Calculated properties

| compound | symmetry | method | n(Ga 4p) per atom summed over filled states | occupied Ga 4p band center relative to the Fermi level [eV] |
|---|---|---|---|---|
| intermetallic Au7Zn2Ga2 | Imm2 | r2SCAN | 2.6 | -4.29 |